Simulation summary

r²SCAN on r²SCAN+rVV10 geometries run on T-phase (P42/nmc) HfO₂ (001) film with 6 layers of metal ions and vacuum on both sides, indexed on a 3.6 × 3.6 × 5.2 Å cell, with 2 H2O taken up on each face per 25 Å² cell (remark: not checked against measurements) finished: relative energy of the parent bulk polymorph, referenced to bulk monoclinic P21/c = 147.5 meV per cation
LDA on r²SCAN+rVV10 geometries run on T-phase (P42/nmc) Hf₀.₅Zr₀.₅O₂ (112) film with 8 layers of metal ions and vacuum on both sides, indexed on a 3.6 × 3.6 × 5.2 Å cell, Hf and Zr in alternate planes, 2×1 cell, bare (remark: not checked against measurements) finished: relative energy of the parent bulk polymorph, referenced to bulk monoclinic P21/c = 84.7 meV per cation
r²SCAN on r²SCAN+rVV10 geometries run on free-standing ZrO₂ slab (parent phase: polar orthorhombic Pca21, orientation: (010), cation layers: 2), polar axis c, bare (remark: not checked against measurements) finished: relative energy of the parent bulk polymorph, referenced to bulk monoclinic P21/c = 50.0 meV per cation